| crystal | case | functional | remark | phonon frequency at 50% cumulative lattice thermal conductivity [THz] | phonon mean free path ℓ at which the normalised accumulated κ is 50% [nm] |
|---|---|---|---|---|---|
| 3C-SiC | Ni_Si defect, charge state -1, 3 unpaired electrons, free-carrier scattering neglected, defect concentration 1 × 10²⁰ cm⁻³, T = 300 K, RTA | PBEsol (partly with r²SCAN force constants) + T-matrix and Boltzmann transport | the same calculation in r2SCAN missed its lab check on dopants that give free carriers; the defect's scattering is probably a little low; leaves out scattering by the defect's spin or reorientation; may not be converged in the phonon mesh; from a small supercell, whose images affect the defect strongly | 2.9 | 970 |